[DFT (PBEsol)] NbVO₅ (niobium vanadium oxide) (space group #9), neutral vanadium vacancy, pure-element reservoirs, 28-atom supercell: defect formation enthalpy ΔHf = 15.40 eV
[PBEsol+D3] willemite-II Si3N4 (space group I-43d), neutral H interstitial, 28-atom cell, N-rich (remark: doubtful: it includes the strain energy of another functional's geometry): defect formation enthalpy ΔHf = 2.63 eV
[MACE-MPA-0 (machine-learned potential)] SnGe₃Si₂N₈ (space group #6), neutral N vacancy (site 8 of 8), pure-element reservoirs, 28-atom supercell: defect formation enthalpy ΔHf = 2.06 eV
[DFT (r2SCAN)] YLuTa₂O₈ (yttrium lutetium tantalum oxide) (space group #5), neutral Lu self-interstitial, pure-element reservoirs, 24-atom supercell: defect formation enthalpy ΔHf = 3.71 eV
[PET-OMat-S+D3(BJ) (machine-learned potential)] PbSi₃C₄ (space group #25), neutral C vacancy (next to 2 Si), pure-element reservoirs, 32-atom supercell: defect formation enthalpy ΔHf = 0.28 eV
[PET-OMAD-S (machine-learned potential)] Sr2TiTaO6 (space group P4/mmm), neutral Ta interstitial, 30-atom cell, from the pure elements: defect formation enthalpy ΔHf = 7.72 eV
[optB88-vdW] Nb₂TaCN₂ (space group #187), neutral Nb-on-Ta antisite defect, (0001) biaxial strain ε = +1.5% (indexed on the ordered crystal's axes), 24 atoms per cell, elemental reference states (remark: doubtful: it includes the strain energy of another functional's geometry): defect formation enthalpy ΔHf = -0.01 eV
[PET-OMAD-S (machine-learned potential)] Ge₂Si (space group #119), neutral Si vacancy, 30-atom supercell, Si-rich conditions: defect formation enthalpy ΔHf = 2.42 eV
[PET-OMat-S (machine-learned potential)] ordered In₀.₅Al₀.₅N (space group #156), neutral Al-on-In antisite defect, pure-element reservoirs, 36-atom supercell: defect formation enthalpy ΔHf = -3.24 eV
[PET-OMAD-S (machine-learned potential)] Ru₃Rh₂NiAl₆ intermetallic (space group #12), neutral Al vacancy (next to 2 Ni, 2 Rh and 4 Ru), pure-element reservoirs, 24-atom supercell: defect formation enthalpy ΔHf = 3.77 eV
[PET-MAD-S 1.6 (machine-learned potential)] ZrNi4Zn (space group F-43m), neutral Zr-on-Zn antisite, 24-atom cell, from the pure elements: defect formation enthalpy ΔHf = -0.10 eV
[WC] TaMoS₂Se₂ (space group #156), neutral Se vacancy (next to 3 Ta), pure-element reservoirs, 24-atom supercell (remark: doubtful: it includes the strain energy of another functional's geometry): defect formation enthalpy ΔHf = 2.36 eV
[DFT (PBE)] Pb₂TiHfO₆ (lead titanium hafnium oxide) (space group #25), neutral O self-interstitial, pure-element reservoirs, 30-atom supercell (remark: doubtful: it includes the strain energy of another functional's geometry): defect formation enthalpy ΔHf = 1.63 eV
[DFT (PBEsol)] Ti₄InAlC₂ (titanium indium aluminum carbide) (space group #187), neutral Al vacancy, in-plane strain: -1.5% biaxial, plane: (0001), cell size: 32 atoms, μi = μi(pure element): defect formation enthalpy ΔHf = 3.07 eV
[SevenNet-0 (machine-learned potential)] ZnMgGe₂O₆ (space group #146), neutral Zn vacancy, pure-element reservoirs, 40-atom supercell: defect formation enthalpy ΔHf = 4.74 eV
[MACE-MPA-0 (machine-learned potential)] NbWS4 (space group Pmmn), neutral W-on-Nb antisite, 24-atom cell, from the pure elements (remark: doubtful: it includes the strain energy of another functional's geometry): defect formation enthalpy ΔHf = 0.73 eV
[DFT (PBE)] ScGaO₃ (scandium gallium oxide) (space group #8), neutral Ga vacancy (6-fold site), pure-element reservoirs, 30-atom supercell: defect formation enthalpy ΔHf = 8.22 eV
[DFT (PBEsol)] SnGe2SSe2 (space group P3m1), neutral Se-on-S antisite, 24-atom cell, from the pure elements: defect formation enthalpy ΔHf = 0.08 eV
[DFT-LDA] TaWS4 (space group P-6m2), neutral F interstitial, 24-atom cell, from the pure elements (remark: doubtful: it includes the strain energy of another functional's geometry): defect formation enthalpy ΔHf = -1.03 eV
[DFT (PBE)] YBiGa₂O₆ (yttrium bismuth gallium oxide) (space group #146), neutral Ga vacancy (site 1 of 2), pure-element reservoirs, 30-atom supercell: defect formation enthalpy ΔHf = 5.67 eV
[PET-OMAD-S (machine-learned potential)] NaPt₃B (sodium platinum boride) (space group #191), neutral Na vacancy (14-fold site), pure-element reservoirs, 30-atom supercell: defect formation enthalpy ΔHf = 1.64 eV
[RPBE] HCdOCl (space group #186), neutral Cd self-interstitial, pure-element reservoirs, 32-atom supercell (remark: doubtful: it includes the strain energy of another functional's geometry): defect formation enthalpy ΔHf = 3.08 eV
[DFT (PBEsol)] In3GaAl2P6 (space group P3m1), neutral In vacancy (site 1 of 3), 36-atom cell, from the pure elements (remark: doubtful): defect formation enthalpy ΔHf = 3.73 eV
[DFT (PBE)] rock-salt hafnium nitride, neutral N vacancy, 32-atom supercell, N-rich conditions (remark: doubtful): defect formation enthalpy ΔHf = 2.95 eV